compound & space group & system & method & density of states within about 0.2 eV of the Fermi level [states/eV per atom] \\
\hline
orthorhombic Al2Ni & Immm & (100) facet, 6.2 Å thick layer & r2SCAN & 0.361 \\